DFT results

Rh7Zn5B3 (Pmma) | r2SCAN | volume: 12.1 Å³/atom
Tl2SnGeCl6 (#8) | r²SCAN+rVV10 | electron mass (at 20° from a): 0.66 m_e | electron mass (at 20° from the normal to the ab plane): 1.7 m_e | electron mass (along b): 2.4 m_e
C12H18Cl4N2 (P-1) | r²SCAN+rVV10 | energy of formation: -0.18 eV/atom
Rh3Ir2Cu (P4/mmm) | r2SCAN | colour CIELAB (L*): 91 | colour CIELAB (a*): -1 | colour CIELAB (b*): 3 | colour CIELAB (C*): 4
double perovskite lanthanum nickel manganite (#14) | HSE06 | computed least direct gap: 3.34 eV
Ca3Fe2Ga2O10 (#7) | HSE06 | computed least direct gap: 1.56 eV
La6AgAl (#139) | r2SCAN | states at the Fermi level: 0.90 per eV per atom
Y3NbPt12 (#123) | r2SCAN | interband ε2 (3 eV): 23 | interband ε2 (5 eV): 10
PuRhPdAu (Pmmm) | r2SCAN | net moment: 0.00 μB/atom
C10H10N2S6Zn (C2/c) | r²SCAN+rVV10 | electrons per atom (filled shells, N 2p): 3.7 | band centre from the valence band top (filled shells, N 2p): -5.41 eV | electrons per atom (filled shells, H 1s): 0.7 | band centre from the valence band top (filled shells, H 1s): -6.62 eV | electrons per atom (filled shells, Zn 3d): 10 | band centre from the valence band top (filled shells, Zn 3d): -5.78 eV
Sc8CuIn3 (#186) | r2SCAN | magnetisation: 0.068 T | spin polarisation at Fermi level: 54 %
Y3Ir2PdSn3 (#189) | r2SCAN | states at the Fermi level per eV per atom of its element (Y 4d): 0.37 | states at the Fermi level per eV per atom of its element (Ir 5d): 0.43 | states at the Fermi level per eV per atom of its element (Pd 4d): 0.092 | states at the Fermi level per eV per atom of its element (Sn 5s): 0.018 | states at the Fermi level per eV per atom of its element (Sn 5p): 0.29
Sc4GeAs2S (#10) | HSE06 | computed band gap: 0.00 eV
orthorhombic bismuth vanadate | r2SCAN | mean electron mass: 1.70 m_e
Sc3Au2Ga3 (P-62m) | r2SCAN | interband ε2 (0.5 eV): 76 | interband ε2 (0.75 eV): 58 | interband ε2 (1 eV): 49 | interband ε2 (1.25 eV): 38 | interband ε2 (1.5 eV): 30 | interband ε2 (2 eV): 15
Ca2Pd2Pt (#15) | r2SCAN | absorption of a small sphere in water (400 to 700 nm): 19 μm²/μm³ | absorption of a small sphere in water (700 to 1350 nm): 6.5 μm²/μm³